Simulation summary

| Crystal | Symmetry | System | Functional | Result | measured |
|---|---|---|---|---|---|
| ZrO2 | P4_2/nmc, No. 137 | - | optB86b-vdW | calculated largest Eg near the Fermi energy 4.048 eV; calculated HOMO-LUMO energy gap ΔEHL 4.048 eV | band gap 5.8 eV (tetragonal) |
| KCuC2 | P42/mmc | neutral C vacancy, 32-atom cell | DFT-HSE06 | calculated largest Eg near the Fermi energy 2.502 eV; calculated HOMO-LUMO energy gap ΔEHL 2.502 eV; net spin magnetization integrated over the cell 2 Bohr magnetons; maximum spin magnetic moment on a single atom 0.726 Bohr magnetons | - |